DFT results

PBE0-D3(BJ) on r2SCAN+rVV10 geometries predicts that one NO molecule in amorphous SiO2 (at one cell's bottleneck, in a ring of 7 Si and 7 O atoms, centred 2.22 Å from the nearest atom of the undisturbed glass, closest contact N to O 2.51 Å) (remark: not checked against measurements; a learned potential made the glass; the search can miss sites where the gas takes an electron or reacts) has a permeation barrier (highest point on the lowest-barrier path through the glass, relative to the free gas) of 0.61 eV and an E_TS − E_min for diffusion (TS: highest point of the easiest path through the glass, min: lowest-energy site) of 0.87 eV.
r2SCAN on r2SCAN+rVV10 geometries predicts that one HF molecule in methyl-terminated OSG (SiCOH) with Me/Si ≈ 0.67 (Si27C18O45H54 cell) (diffusion bottleneck in a single cell, its center 1.49 Å from the closest atom of the guest-free glass, closest contact d(H–O) = 1.56 Å) (remark: not checked against measurements; the glass is a bond-switching model; what the saddle joins is unconfirmed; a lower path may be missing; the top is approximate, as no saddle converged) has a permeation barrier (highest point on the lowest-barrier path through the glass, relative to the free gas) of 0.05 eV and an E_TS − E_min for diffusion (TS: highest point of the easiest path through the glass, min: lowest-energy site) of 0.47 eV.